DFT results

[r2SCAN+rVV10] Ta(NtBu)(NEt2)3 adsorbed on bare Mo(110), adsorbed as the whole molecule, 0.65 per square nanometre: shortest bond from adsorbate Ta to surface Mo = 2.72 angstrom, shortest bond from adsorbate C to surface Mo = 2.58 angstrom, shortest bond from adsorbate N to surface Mo = 2.06 angstrom, shortest bond from adsorbate H to surface Mo = 2.08 angstrom, largest-magnitude change in Ta-N bond length on adsorption (signed) = 0.350 angstrom, largest-magnitude change in C-N bond length on adsorption (signed) = 0.056 angstrom